{"formula": "CaCu3O4", "sg": "Pm-3n", "case": "temperature: 300", "xc": "Boltzmann equation in PET-MAD, on a structure that the potential relaxed and DFT didn't", "average κL at 300 K (MLIP, BTE) [W/m-K]": 11.51, "κL along the highest-κL direction (BTE, MLIP, 300 K) [W/m-K]": 11.51, "LTC in the most thermally resistive direction at 300 K from the phonon Boltzmann equation with MLIP force constants [W/m-K]": 11.51, "lattice thermal conductivity anisotropy ratio κ_max/κ_min at 300 K (BTE, machine-learned potential)": 1.00, "average isotopically pure lattice thermal conductivity at 300 K (BTE, machine-learning potential) [W/m-K]": 11.73, "average phonon linewidth-to-frequency ratio at 300 K from the Boltzmann transport equation with a machine-learned interatomic potential [%]": 1.31}
{"formula": "Al₂AuCuO₄", "sg": "P6̄m2, hexagonal", "case": "temperature: 300", "xc": "Boltzmann equation in PET-MAD, on a structure that the potential relaxed and DFT didn't", "average κL at 300 K (MLIP, BTE) [W/m-K]": 35.27, "κL along the highest-κL direction (BTE, MLIP, 300 K) [W/m-K]": 41.07, "LTC in the most thermally resistive direction at 300 K from the phonon Boltzmann equation with MLIP force constants [W/m-K]": 23.68, "lattice thermal conductivity anisotropy ratio κ_max/κ_min at 300 K (BTE, machine-learned potential)": 1.73, "average isotopically pure lattice thermal conductivity at 300 K (BTE, machine-learning potential) [W/m-K]": 35.76, "average phonon linewidth-to-frequency ratio at 300 K from the Boltzmann transport equation with a machine-learned interatomic potential [%]": 1.08}
{"formula": "BaCu₂O₄", "sg": "I4₁/a, tetragonal", "case": "temperature: 300", "xc": "Boltzmann equation in PET-MAD, on a structure that the potential relaxed and DFT didn't", "average κL at 300 K (MLIP, BTE) [W/m-K]": 6.23, "κL along the highest-κL direction (BTE, MLIP, 300 K) [W/m-K]": 6.48, "LTC in the most thermally resistive direction at 300 K from the phonon Boltzmann equation with MLIP force constants [W/m-K]": 5.72, "lattice thermal conductivity anisotropy ratio κ_max/κ_min at 300 K (BTE, machine-learned potential)": 1.13, "average isotopically pure lattice thermal conductivity at 300 K (BTE, machine-learning potential) [W/m-K]": 6.26, "average phonon linewidth-to-frequency ratio at 300 K from the Boltzmann transport equation with a machine-learned interatomic potential [%]": 1.99}
{"formula": "NiPdS₂", "sg": "Pmmm, orthorhombic", "case": "temperature: 300", "xc": "Boltzmann equation in PET-MAD, on a structure that the potential relaxed and DFT didn't", "average κL at 300 K (MLIP, BTE) [W/m-K]": 38.39, "κL along the highest-κL direction (BTE, MLIP, 300 K) [W/m-K]": 44.44, "LTC in the most thermally resistive direction at 300 K from the phonon Boltzmann equation with MLIP force constants [W/m-K]": 28.53, "lattice thermal conductivity anisotropy ratio κ_max/κ_min at 300 K (BTE, machine-learned potential)": 1.56, "average isotopically pure lattice thermal conductivity at 300 K (BTE, machine-learning potential) [W/m-K]": 41.30, "average phonon linewidth-to-frequency ratio at 300 K from the Boltzmann transport equation with a machine-learned interatomic potential [%]": 0.93}
{"formula": "Al₃Ru", "sg": "P4₂/mnm, tetragonal", "case": "temperature: 300", "xc": "Boltzmann equation in PET-MAD, on a structure that the potential relaxed and DFT didn't", "average κL at 300 K (MLIP, BTE) [W/m-K]": 4.56, "κL along the highest-κL direction (BTE, MLIP, 300 K) [W/m-K]": 4.92, "LTC in the most thermally resistive direction at 300 K from the phonon Boltzmann equation with MLIP force constants [W/m-K]": 3.84, "lattice thermal conductivity anisotropy ratio κ_max/κ_min at 300 K (BTE, machine-learned potential)": 1.28, "average isotopically pure lattice thermal conductivity at 300 K (BTE, machine-learning potential) [W/m-K]": 4.59, "average phonon linewidth-to-frequency ratio at 300 K from the Boltzmann transport equation with a machine-learned interatomic potential [%]": 1.90}
{"formula": "BO₄P", "sg": "I4̄, tetragonal", "case": "temperature: 300", "xc": "Boltzmann equation in PET-MAD, on a structure that the potential relaxed and DFT didn't", "average κL at 300 K (MLIP, BTE) [W/m-K]": 44.59, "κL along the highest-κL direction (BTE, MLIP, 300 K) [W/m-K]": 47.10, "LTC in the most thermally resistive direction at 300 K from the phonon Boltzmann equation with MLIP force constants [W/m-K]": 39.59, "lattice thermal conductivity anisotropy ratio κ_max/κ_min at 300 K (BTE, machine-learned potential)": 1.19, "average isotopically pure lattice thermal conductivity at 300 K (BTE, machine-learning potential) [W/m-K]": 44.79, "average phonon linewidth-to-frequency ratio at 300 K from the Boltzmann transport equation with a machine-learned interatomic potential [%]": 0.73}
{"formula": "B₄LuW", "sg": "Pbam, orthorhombic", "case": "temperature: 300", "xc": "Boltzmann equation in PET-OMat, on a structure that the potential relaxed and DFT didn't", "average κL at 300 K (MLIP, BTE) [W/m-K]": 30.47, "κL along the highest-κL direction (BTE, MLIP, 300 K) [W/m-K]": 34.86, "LTC in the most thermally resistive direction at 300 K from the phonon Boltzmann equation with MLIP force constants [W/m-K]": 27.28, "lattice thermal conductivity anisotropy ratio κ_max/κ_min at 300 K (BTE, machine-learned potential)": 1.28, "average isotopically pure lattice thermal conductivity at 300 K (BTE, machine-learning potential) [W/m-K]": 31.84, "average phonon linewidth-to-frequency ratio at 300 K from the Boltzmann transport equation with a machine-learned interatomic potential [%]": 0.41}
{"formula": "GeHfO₄", "sg": "Cmmm, orthorhombic", "case": "temperature: 300, grain: 20", "xc": "Boltzmann equation in PET-MAD, on a structure that the potential relaxed and DFT didn't", "average κL at 300 K (MLIP, BTE) [W/m-K]": 22.26, "κL along the highest-κL direction (BTE, MLIP, 300 K) [W/m-K]": 26.25, "LTC in the most thermally resistive direction at 300 K from the phonon Boltzmann equation with MLIP force constants [W/m-K]": 17.18, "lattice thermal conductivity anisotropy ratio κ_max/κ_min at 300 K (BTE, machine-learned potential)": 1.53, "average isotopically pure lattice thermal conductivity at 300 K (BTE, machine-learning potential) [W/m-K]": 22.55, "average phonon linewidth-to-frequency ratio at 300 K from the Boltzmann transport equation with a machine-learned interatomic potential [%]": 1.69}
{"formula": "CdCoCuSb₂Zr", "sg": "R3m, rhombohedral", "case": "temperature: 300", "xc": "Boltzmann equation in PET-MAD, on a structure that the potential relaxed and DFT didn't", "average κL at 300 K (MLIP, BTE) [W/m-K]": 2.04, "κL along the highest-κL direction (BTE, MLIP, 300 K) [W/m-K]": 2.19, "LTC in the most thermally resistive direction at 300 K from the phonon Boltzmann equation with MLIP force constants [W/m-K]": 1.74, "lattice thermal conductivity anisotropy ratio κ_max/κ_min at 300 K (BTE, machine-learned potential)": 1.26, "average isotopically pure lattice thermal conductivity at 300 K (BTE, machine-learning potential) [W/m-K]": 2.05, "average phonon linewidth-to-frequency ratio at 300 K from the Boltzmann transport equation with a machine-learned interatomic potential [%]": 2.49}
{"formula": "Na₂NiO₄Pb", "sg": "I2₁2₁2₁, orthorhombic", "case": "temperature: 300", "xc": "Boltzmann equation in PET-OMat, on a structure that the potential relaxed and DFT didn't", "average κL at 300 K (MLIP, BTE) [W/m-K]": 2.96, "average isotopically pure lattice thermal conductivity at 300 K (BTE, machine-learning potential) [W/m-K]": 2.96, "average phonon linewidth-to-frequency ratio at 300 K from the Boltzmann transport equation with a machine-learned interatomic potential [%]": 2.88, "4-phonon scattering normalised by total scattering for heat-transporting modes at 300 K (phonon Boltzmann equation, MLFF) [%]": 3.5, "phonon mean free path at which the normalized cumulative κL reaches 0.5 (BTE with an MLFF, T = 300 K) [nm]": 45.4}
{"formula": "Ba2MgTe3", "sg": "Pnma", "case": "temperature: 300", "xc": "Boltzmann equation in PET-MAD, on a structure that the potential relaxed and DFT didn't", "average κL at 300 K (MLIP, BTE) [W/m-K]": 1.09, "κL along the highest-κL direction (BTE, MLIP, 300 K) [W/m-K]": 1.48, "LTC in the most thermally resistive direction at 300 K from the phonon Boltzmann equation with MLIP force constants [W/m-K]": 0.78, "lattice thermal conductivity anisotropy ratio κ_max/κ_min at 300 K (BTE, machine-learned potential)": 1.90, "average isotopically pure lattice thermal conductivity at 300 K (BTE, machine-learning potential) [W/m-K]": 1.15, "average phonon linewidth-to-frequency ratio at 300 K from the Boltzmann transport equation with a machine-learned interatomic potential [%]": 1.46}
{"formula": "CeHfO4", "sg": "P2/c", "case": "temperature: 300", "xc": "Boltzmann equation in PET-OMat, on a structure that the potential relaxed and DFT didn't", "average κL at 300 K (MLIP, BTE) [W/m-K]": 4.28, "κL along the highest-κL direction (BTE, MLIP, 300 K) [W/m-K]": 5.26, "LTC in the most thermally resistive direction at 300 K from the phonon Boltzmann equation with MLIP force constants [W/m-K]": 3.45, "lattice thermal conductivity anisotropy ratio κ_max/κ_min at 300 K (BTE, machine-learned potential)": 1.52, "average isotopically pure lattice thermal conductivity at 300 K (BTE, machine-learning potential) [W/m-K]": 4.29, "average phonon linewidth-to-frequency ratio at 300 K from the Boltzmann transport equation with a machine-learned interatomic potential [%]": 2.82}
{"formula": "ordered Ga₀.₂Al₀.₈P", "sg": "Cm, monoclinic", "case": "temperature: 300, grain: 20", "xc": "Boltzmann equation in PET-MAD, on a structure that the potential relaxed and DFT didn't", "average κL at 300 K (MLIP, BTE) [W/m-K]": 41.71, "κL along the highest-κL direction (BTE, MLIP, 300 K) [W/m-K]": 52.30, "LTC in the most thermally resistive direction at 300 K from the phonon Boltzmann equation with MLIP force constants [W/m-K]": 34.51, "lattice thermal conductivity anisotropy ratio κ_max/κ_min at 300 K (BTE, machine-learned potential)": 1.52, "average isotopically pure lattice thermal conductivity at 300 K (BTE, machine-learning potential) [W/m-K]": 42.38, "average phonon linewidth-to-frequency ratio at 300 K from the Boltzmann transport equation with a machine-learned interatomic potential [%]": 0.35}
{"formula": "Cu3TaSe4", "sg": "P-43m", "case": "temperature: 300", "xc": "Boltzmann equation in PET-MAD, on a structure that the potential relaxed and DFT didn't", "average κL at 300 K (MLIP, BTE) [W/m-K]": 5.89, "κL along the highest-κL direction (BTE, MLIP, 300 K) [W/m-K]": 5.89, "LTC in the most thermally resistive direction at 300 K from the phonon Boltzmann equation with MLIP force constants [W/m-K]": 5.89, "lattice thermal conductivity anisotropy ratio κ_max/κ_min at 300 K (BTE, machine-learned potential)": 1.00, "average isotopically pure lattice thermal conductivity at 300 K (BTE, machine-learning potential) [W/m-K]": 5.94, "average phonon linewidth-to-frequency ratio at 300 K from the Boltzmann transport equation with a machine-learned interatomic potential [%]": 2.60}
{"formula": "Zn2AsI", "sg": "Pna21", "case": "temperature: 300", "xc": "Boltzmann equation in PET-MAD, on a structure that the potential relaxed and DFT didn't", "average κL at 300 K (MLIP, BTE) [W/m-K]": 0.61, "κL along the highest-κL direction (BTE, MLIP, 300 K) [W/m-K]": 0.67, "LTC in the most thermally resistive direction at 300 K from the phonon Boltzmann equation with MLIP force constants [W/m-K]": 0.55, "lattice thermal conductivity anisotropy ratio κ_max/κ_min at 300 K (BTE, machine-learned potential)": 1.22, "average isotopically pure lattice thermal conductivity at 300 K (BTE, machine-learning potential) [W/m-K]": 0.62, "average phonon linewidth-to-frequency ratio at 300 K from the Boltzmann transport equation with a machine-learned interatomic potential [%]": 6.70}
{"formula": "CaCo₂O₄", "sg": "P2₁/m, monoclinic", "case": "temperature: 300", "xc": "Boltzmann equation in PET-MAD, on a structure that the potential relaxed and DFT didn't", "average κL at 300 K (MLIP, BTE) [W/m-K]": 27.02, "κL along the highest-κL direction (BTE, MLIP, 300 K) [W/m-K]": 35.50, "LTC in the most thermally resistive direction at 300 K from the phonon Boltzmann equation with MLIP force constants [W/m-K]": 13.36, "lattice thermal conductivity anisotropy ratio κ_max/κ_min at 300 K (BTE, machine-learned potential)": 2.66, "average isotopically pure lattice thermal conductivity at 300 K (BTE, machine-learning potential) [W/m-K]": 27.42, "average phonon linewidth-to-frequency ratio at 300 K from the Boltzmann transport equation with a machine-learned interatomic potential [%]": 0.50}
{"formula": "GdAsO4", "sg": "I41/amd", "case": "temperature: 300", "xc": "Boltzmann equation in PET-OMat, on a structure that the potential relaxed and DFT didn't", "average κL at 300 K (MLIP, BTE) [W/m-K]": 7.90, "κL along the highest-κL direction (BTE, MLIP, 300 K) [W/m-K]": 10.24, "LTC in the most thermally resistive direction at 300 K from the phonon Boltzmann equation with MLIP force constants [W/m-K]": 6.73, "lattice thermal conductivity anisotropy ratio κ_max/κ_min at 300 K (BTE, machine-learned potential)": 1.52, "average isotopically pure lattice thermal conductivity at 300 K (BTE, machine-learning potential) [W/m-K]": 7.95, "average phonon linewidth-to-frequency ratio at 300 K from the Boltzmann transport equation with a machine-learned interatomic potential [%]": 1.47}
{"formula": "AlReSi", "sg": "P4/nmm, tetragonal", "case": "temperature: 300, grain: 20", "xc": "Boltzmann equation in PET-MAD, on a structure that the potential relaxed and DFT didn't", "average κL at 300 K (MLIP, BTE) [W/m-K]": 20.14, "κL along the highest-κL direction (BTE, MLIP, 300 K) [W/m-K]": 23.10, "LTC in the most thermally resistive direction at 300 K from the phonon Boltzmann equation with MLIP force constants [W/m-K]": 14.23, "lattice thermal conductivity anisotropy ratio κ_max/κ_min at 300 K (BTE, machine-learned potential)": 1.62, "average isotopically pure lattice thermal conductivity at 300 K (BTE, machine-learning potential) [W/m-K]": 20.29, "average phonon linewidth-to-frequency ratio at 300 K from the Boltzmann transport equation with a machine-learned interatomic potential [%]": 0.77}
{"formula": "Zr10Rh9CuSn2Bi8", "sg": "P-4", "case": "temperature: 300", "xc": "Boltzmann equation in PET-MAD, on a structure that the potential relaxed and DFT didn't", "average κL at 300 K (MLIP, BTE) [W/m-K]": 6.34, "κL along the highest-κL direction (BTE, MLIP, 300 K) [W/m-K]": 6.80, "LTC in the most thermally resistive direction at 300 K from the phonon Boltzmann equation with MLIP force constants [W/m-K]": 6.11, "lattice thermal conductivity anisotropy ratio κ_max/κ_min at 300 K (BTE, machine-learned potential)": 1.11, "average isotopically pure lattice thermal conductivity at 300 K (BTE, machine-learning potential) [W/m-K]": 6.36, "average phonon linewidth-to-frequency ratio at 300 K from the Boltzmann transport equation with a machine-learned interatomic potential [%]": 0.67}
{"formula": "Co₂NiO₈P₂", "sg": "P2₁/c, monoclinic", "case": "temperature: 300", "xc": "Boltzmann equation in PET-OMat, on a structure that the potential relaxed and DFT didn't", "average κL at 300 K (MLIP, BTE) [W/m-K]": 4.10, "κL along the highest-κL direction (BTE, MLIP, 300 K) [W/m-K]": 5.11, "LTC in the most thermally resistive direction at 300 K from the phonon Boltzmann equation with MLIP force constants [W/m-K]": 2.99, "lattice thermal conductivity anisotropy ratio κ_max/κ_min at 300 K (BTE, machine-learned potential)": 1.71, "average isotopically pure lattice thermal conductivity at 300 K (BTE, machine-learning potential) [W/m-K]": 4.11, "average phonon linewidth-to-frequency ratio at 300 K from the Boltzmann transport equation with a machine-learned interatomic potential [%]": 2.31}
{"formula": "Cs₂S₂Se₂SnZn", "sg": "C2/c, monoclinic", "case": "temperature: 300", "xc": "Boltzmann equation in PET-MAD, on a structure that the potential relaxed and DFT didn't", "average κL at 300 K (MLIP, BTE) [W/m-K]": 0.56, "κL along the highest-κL direction (BTE, MLIP, 300 K) [W/m-K]": 0.66, "LTC in the most thermally resistive direction at 300 K from the phonon Boltzmann equation with MLIP force constants [W/m-K]": 0.39, "lattice thermal conductivity anisotropy ratio κ_max/κ_min at 300 K (BTE, machine-learned potential)": 1.70, "average isotopically pure lattice thermal conductivity at 300 K (BTE, machine-learning potential) [W/m-K]": 0.56, "average phonon linewidth-to-frequency ratio at 300 K from the Boltzmann transport equation with a machine-learned interatomic potential [%]": 4.22}
{"formula": "Na₂NiO₄Sn", "sg": "C2/m, monoclinic", "case": "temperature: 300", "xc": "Boltzmann equation in PET-OMat, on a structure that the potential relaxed and DFT didn't", "average κL at 300 K (MLIP, BTE) [W/m-K]": 3.49, "κL along the highest-κL direction (BTE, MLIP, 300 K) [W/m-K]": 4.07, "LTC in the most thermally resistive direction at 300 K from the phonon Boltzmann equation with MLIP force constants [W/m-K]": 2.81, "lattice thermal conductivity anisotropy ratio κ_max/κ_min at 300 K (BTE, machine-learned potential)": 1.45, "average isotopically pure lattice thermal conductivity at 300 K (BTE, machine-learning potential) [W/m-K]": 3.51, "average phonon linewidth-to-frequency ratio at 300 K from the Boltzmann transport equation with a machine-learned interatomic potential [%]": 2.33}
{"formula": "O₉Pb₃Sb₄", "sg": "R3, rhombohedral", "case": "temperature: 300", "xc": "Boltzmann equation in PET-MAD, on a structure that the potential relaxed and DFT didn't", "average κL at 300 K (MLIP, BTE) [W/m-K]": 0.65, "κL along the highest-κL direction (BTE, MLIP, 300 K) [W/m-K]": 0.67, "LTC in the most thermally resistive direction at 300 K from the phonon Boltzmann equation with MLIP force constants [W/m-K]": 0.61, "lattice thermal conductivity anisotropy ratio κ_max/κ_min at 300 K (BTE, machine-learned potential)": 1.10, "average isotopically pure lattice thermal conductivity at 300 K (BTE, machine-learning potential) [W/m-K]": 0.65, "average phonon linewidth-to-frequency ratio at 300 K from the Boltzmann transport equation with a machine-learned interatomic potential [%]": 6.83}
{"formula": "TlBiHf2B4O12", "sg": "R-3", "case": "temperature: 300", "xc": "Boltzmann equation in PET-MAD, on a structure that the potential relaxed and DFT didn't", "average κL at 300 K (MLIP, BTE) [W/m-K]": 1.60, "κL along the highest-κL direction (BTE, MLIP, 300 K) [W/m-K]": 2.12, "LTC in the most thermally resistive direction at 300 K from the phonon Boltzmann equation with MLIP force constants [W/m-K]": 0.56, "lattice thermal conductivity anisotropy ratio κ_max/κ_min at 300 K (BTE, machine-learned potential)": 3.77, "average isotopically pure lattice thermal conductivity at 300 K (BTE, machine-learning potential) [W/m-K]": 1.62, "average phonon linewidth-to-frequency ratio at 300 K from the Boltzmann transport equation with a machine-learned interatomic potential [%]": 3.35}
{"formula": "Zn2SiO4", "sg": "I-42d", "case": "temperature: 300", "xc": "Boltzmann equation in PET-MAD, on a structure that the potential relaxed and DFT didn't", "average κL at 300 K (MLIP, BTE) [W/m-K]": 10.97, "κL along the highest-κL direction (BTE, MLIP, 300 K) [W/m-K]": 11.43, "LTC in the most thermally resistive direction at 300 K from the phonon Boltzmann equation with MLIP force constants [W/m-K]": 10.74, "lattice thermal conductivity anisotropy ratio κ_max/κ_min at 300 K (BTE, machine-learned potential)": 1.06, "average isotopically pure lattice thermal conductivity at 300 K (BTE, machine-learning potential) [W/m-K]": 11.27, "average phonon linewidth-to-frequency ratio at 300 K from the Boltzmann transport equation with a machine-learned interatomic potential [%]": 1.24}
{"formula": "As₂MgO₈Ti", "sg": "Cmmm, orthorhombic", "case": "temperature: 300, grain: 20", "xc": "Boltzmann equation in PET-MAD, on a structure that the potential relaxed and DFT didn't", "average κL at 300 K (MLIP, BTE) [W/m-K]": 19.16, "κL along the highest-κL direction (BTE, MLIP, 300 K) [W/m-K]": 24.22, "LTC in the most thermally resistive direction at 300 K from the phonon Boltzmann equation with MLIP force constants [W/m-K]": 11.71, "lattice thermal conductivity anisotropy ratio κ_max/κ_min at 300 K (BTE, machine-learned potential)": 2.07, "average isotopically pure lattice thermal conductivity at 300 K (BTE, machine-learning potential) [W/m-K]": 19.30, "average phonon linewidth-to-frequency ratio at 300 K from the Boltzmann transport equation with a machine-learned interatomic potential [%]": 1.35}
{"formula": "As₂HgO₆", "sg": "P3̄1m, trigonal", "case": "temperature: 300, grain: 50", "xc": "Boltzmann equation in PET-MAD, on a structure that the potential relaxed and DFT didn't", "average κL at 300 K (MLIP, BTE) [W/m-K]": 8.20, "κL along the highest-κL direction (BTE, MLIP, 300 K) [W/m-K]": 10.55, "LTC in the most thermally resistive direction at 300 K from the phonon Boltzmann equation with MLIP force constants [W/m-K]": 3.50, "lattice thermal conductivity anisotropy ratio κ_max/κ_min at 300 K (BTE, machine-learned potential)": 3.02, "average isotopically pure lattice thermal conductivity at 300 K (BTE, machine-learning potential) [W/m-K]": 8.23, "average phonon linewidth-to-frequency ratio at 300 K from the Boltzmann transport equation with a machine-learned interatomic potential [%]": 1.12}
{"formula": "ordered Hf₀.₅Zr₀.₅O₂", "sg": "I4̄m2, tetragonal", "case": "temperature: 300", "xc": "Boltzmann equation in PET-MAD, on a structure that the potential relaxed and DFT didn't", "average κL at 300 K (MLIP, BTE) [W/m-K]": 11.11, "κL along the highest-κL direction (BTE, MLIP, 300 K) [W/m-K]": 14.41, "LTC in the most thermally resistive direction at 300 K from the phonon Boltzmann equation with MLIP force constants [W/m-K]": 4.53, "lattice thermal conductivity anisotropy ratio κ_max/κ_min at 300 K (BTE, machine-learned potential)": 3.18, "average isotopically pure lattice thermal conductivity at 300 K (BTE, machine-learning potential) [W/m-K]": 11.16, "average phonon linewidth-to-frequency ratio at 300 K from the Boltzmann transport equation with a machine-learned interatomic potential [%]": 2.17}
{"formula": "Cu6HfWTe8", "sg": "F-43m", "case": "temperature: 300", "xc": "Boltzmann equation in PET-MAD, on a structure that the potential relaxed and DFT didn't", "average κL at 300 K (MLIP, BTE) [W/m-K]": 4.04, "κL along the highest-κL direction (BTE, MLIP, 300 K) [W/m-K]": 4.04, "LTC in the most thermally resistive direction at 300 K from the phonon Boltzmann equation with MLIP force constants [W/m-K]": 4.04, "lattice thermal conductivity anisotropy ratio κ_max/κ_min at 300 K (BTE, machine-learned potential)": 1.00, "average isotopically pure lattice thermal conductivity at 300 K (BTE, machine-learning potential) [W/m-K]": 4.08, "average phonon linewidth-to-frequency ratio at 300 K from the Boltzmann transport equation with a machine-learned interatomic potential [%]": 1.46}
{"formula": "Cs4Zn6Ga4SnBi12", "sg": "I-43m", "case": "temperature: 300", "xc": "Boltzmann equation in PET-MAD, on a structure that the potential relaxed and DFT didn't", "average κL at 300 K (MLIP, BTE) [W/m-K]": 1.05, "κL along the highest-κL direction (BTE, MLIP, 300 K) [W/m-K]": 1.05, "LTC in the most thermally resistive direction at 300 K from the phonon Boltzmann equation with MLIP force constants [W/m-K]": 1.05, "lattice thermal conductivity anisotropy ratio κ_max/κ_min at 300 K (BTE, machine-learned potential)": 1.00, "average isotopically pure lattice thermal conductivity at 300 K (BTE, machine-learning potential) [W/m-K]": 1.05, "average phonon linewidth-to-frequency ratio at 300 K from the Boltzmann transport equation with a machine-learned interatomic potential [%]": 2.20}
{"formula": "PbZrSe3", "sg": "Pnma", "case": "temperature: 300", "xc": "Boltzmann equation in PET-MAD, on a structure that the potential relaxed and DFT didn't", "average κL at 300 K (MLIP, BTE) [W/m-K]": 0.82, "κL along the highest-κL direction (BTE, MLIP, 300 K) [W/m-K]": 1.72, "average isotopically pure lattice thermal conductivity at 300 K (BTE, machine-learning potential) [W/m-K]": 0.82, "average phonon linewidth-to-frequency ratio at 300 K from the Boltzmann transport equation with a machine-learned interatomic potential [%]": 4.72, "coherence fraction κC/κL at 300 K (MLIP, BTE) [%]": 14.95, "4-phonon scattering normalised by total scattering for heat-transporting modes at 300 K (phonon Boltzmann equation, MLFF) [%]": 15.4}
{"formula": "Al₂As₄HgSi", "sg": "Pmn2₁, orthorhombic", "case": "temperature: 300, grain: 50", "xc": "Boltzmann equation in PET-MAD, on a structure that the potential relaxed and DFT didn't", "average κL at 300 K (MLIP, BTE) [W/m-K]": 7.40, "κL along the highest-κL direction (BTE, MLIP, 300 K) [W/m-K]": 8.26, "LTC in the most thermally resistive direction at 300 K from the phonon Boltzmann equation with MLIP force constants [W/m-K]": 6.80, "lattice thermal conductivity anisotropy ratio κ_max/κ_min at 300 K (BTE, machine-learned potential)": 1.21, "average isotopically pure lattice thermal conductivity at 300 K (BTE, machine-learning potential) [W/m-K]": 7.43, "average phonon linewidth-to-frequency ratio at 300 K from the Boltzmann transport equation with a machine-learned interatomic potential [%]": 0.69}